With PBEsol, we obtain for monoclinic Al$_{2}$Zn$_{5}$ in C2/c, No. 15 a V/N of 15.0 Å³ per atom.
Calculations on rhombohedral AgCaTeBr in R$\bar{3}$m, No. 166 with HSE06+D3 yield a V/N of 29.7 Å³ per atom.
With PET-OMat-S (machine-learned potential), we obtain for cubic AlNiCoTa in F$\bar{4}$3m, No. 216 a V/N of 13.2 Å³ per atom.
With HSE06, we obtain for monoclinic Mg$_{3}$Sr$_{2}$BaO$_{6}$ in C2, No. 5 a V/N of 15.8 Å³ per atom.